1. half-Heusler ZrRuSb(1 1 0) slab, 15.5 Å thick film: TM workfunction 3.94 eV
2. BaCa2MgSnSiO8 (space group P3): optPBE-vdW (remark: doubtful: the cell and its end members may not have kept one structure) ΔH_mix relative to BaCa2MgSi2O8 (P-3) and BaCa2MgSn2O8 (P-3) 29.19 meV/atom
3. InGeTe2(11-20) slab (space group R-3m), 6.4 Å thick film: DFT-r2SCAN specific surface energy 0.35 J m-2
4. V3Mo(1 1 0) slab (space group Cmcm), 14.6 Å thick film: OFR2 (remark: doubtful: it includes the strain energy of another functional's geometry) specific surface energy 2.95 J m-2
5. Mg4Pd3In (space group P4/mmm), Ag substitutional on Mg, 1 of 16 replaced: DFT-HSE06 substitution energy E_sub 0.66 eV
6. CrPd3Cu3 (space group P63/m), (0001) surface, 8.8 Å film: DFT-r2SCAN (remark: not the ground state) DOS near EF (about ±0.2 eV) 0.708 states/eV per atom, spin polarization near the Fermi level 48.53 %, maximum site-projected spin moment 3.697 μ_B
7. Sr2Cu(1 0 1) slab (space group I4/mcm), 10.3 Å thick film: r²SCAN+D4+SOC (remark: doubtful: the cells may differ in a second way, such as a distortion that only some of them made, so their differences needn't come from the stated change) workfunction 2.53 eV
8. Mo2Co3Si4(1 0 0) slab (space group Imm2), 7.7 Å thick film: optPBE-vdW workfunction 4.80 eV
9. VRh3 (space group Pm-3m): WC DOS near EF (about ±0.4 eV) 0.755 states/eV per atom
10. CaAgF4 (space group I41/a): DFT-PBEsol (remark: without LO-TO splitting) ω_max(Γ) 436 cm^-1
11. V4GaSi (space group P4/mmm): BLYP DOS near EF (about ±0.4 eV) 0.817 states/eV per atom
12. Hf4ZnInN2 (space group P-6m2), neutral Hf-on-Zn antisite defect, cell size N_atoms = 32: DFT-PBEsol DOS near EF (about ±0.4 eV) 0.449 states/eV per atom
13. La2PdAgGe2(11-20) slab (space group P-6m2), 4.4 Å thick film: SevenNet-l3i5 (machine-learned potential) specific surface energy 1.03 J m-2
14. Ba2Mg6Sn3 (space group P31m): DFT-r2SCAN lattice parameter along the a axis 8.840 Å, cell parameter along the c axis 4.837 Å
15. Ba2Lu2O5 (space group Ima2), neutral O vacancy (site 3 of 3), 36-atom cell, from the pure elements: DFT-PBEsol ΔEf 5.83 eV
16. IrPd5(11-20) slab (space group P-6m2), 8.2 Å thick film: vdW-DF3-opt2 DOS near EF (about ±0.2 eV) 1.999 states/eV per atom
17. Zr2PtPdCu2In2 (space group P-4m2), Fe substitutional on Cu (site 1 of 2), 1 of 8 replaced: DFT-PBEsol substitution energy E_sub 0.57 eV
18. W2Co3Ni3 (space group R32): DFT-PBEsol DOS near EF (about ±0.2 eV) 0.743 states/eV per atom, G_VRH 79.10 GPa, isotropic Young's modulus in the Voigt–Reuss–Hill (VRH) scheme 217.1 GPa, elastic constant C11 396.0 GPa, elastic constant C12 264.5 GPa, elastic constant C13 207.5 GPa
19. Hg3ZnSe4(1 0 0) slab (space group I-42m), 15.0 Å thick film: DFT (LDA) calculated Eg (direct) 0.280 eV
20. Zr6VTe2 (space group P-62m): SOGGA DOS near EF (about ±0.4 eV) 0.874 states/eV per atom
21. TiNi2Ga(1 1 0) slab (space group P4/mmm), 6.4 Å thick film: DFT-r2SCAN specific surface energy 1.41 J m-2
22. Li2CuSn2 (space group I41/amd), (101) surface, 8.6 Å film: DFT-r2SCAN DOS near EF (about ±0.2 eV) 0.314 states/eV per atom
23. Ti2As, (001) thin film, ~14 Å thick, outermost Ti replaced by Nb: DFT-r2SCAN workfunction 3.37 eV
24. LaPdNi3B (space group P6/mmm), neutral La vacancy (18-fold site), cell size N_atoms = 36: DFT-PBEsol DOS near EF (about ±0.4 eV) 0.398 states/eV per atom